We ran transition-state theory on optB88-vdW//r2SCAN+rVV10 on the reaction O-H* + Ru(dmbd)(CO)3 → O-Ru(CO)3(dmbd·H)* (Ru(dmbd)(CO)3 = tricarbonyl(2,3-dimethylbutadiene)ruthenium) on OH-terminated amorphous HfO2 (6.7 OH nm⁻²) (1.19 nm² cell, gas at 10 Pa) (remark: r2SCAN+rVV10 missed its lab check on sticking probabilities; a lower path may exist; one patch of a glass that a learned potential made; with estimated vibrations) and found that its common logarithm of the forward reaction rate coefficient (per second, from the adsorbed state) at 250 °C is -3.5.
We ran DFT-r2SCAN on substitutional Mn on the Au site at the maximum of the generalized stacking fault energy (GSFE) curve for 1/6[11-2] slip on the (111) plane in gold [Fm-3m] and found that its local magnetic moment on Mn in the site adjacent to the fault plane is 4.35 μB and its μ(Mn) far from the fault is 4.33 μB.
When Ti-alloyed polar Pca2₁ HfO2 with Ti on 9.38% of cation sites (stress-free, one quasi-random Hf29Ti3O64 cell, uniform polarization reversal with oxygen crossing the cation planes, through Pbcm) is calculated with r2SCAN+rVV10 (remark: this method missed its lab check; real films switch at far lower fields), the intrinsic E_c from the steepest slope of the path (forward) is 15.8 MV/cm and the intrinsic coercive field for backward switching, from the steepest slope of the energy path is 15.9 MV/cm.
We ran DFT-HSE06 on the As_O defect in HZO [P21] (an ordered alloy, on the 2a site with 2 Zr + 1 Hf + 1 O neighbours at a mean 2.21 Å, with the pure elements as reservoirs) (remark: not checked against measurements) and found that its ΔH_f (E_F = E_VBM + E_g/2) is 8.82 eV, its most stable charge state with the Fermi level at midgap is 1 e, its energy of formation for net charge +5 with the electron chemical potential at the VBM is -3.96 eV, its energy of formation for net charge +3 with the electron chemical potential at the VBM is 0.63 eV, its energy of formation for net charge +1 with the electron chemical potential at the VBM is 5.95 eV and its energy of formation for net charge 0 with the electron chemical potential at the VBM is 9.25 eV.